According to PBE0-D3(BJ)//ωB97X-D3(BJ), gaseous NiOF⁺ (quintet, cation of: fluorooxonickel) (remark: the singlet is spin-contaminated, so the true gap may differ much; a ground state's spin is unsure) has an electronic energy of the singlet state with respect to the quintet state of 0.11 eV.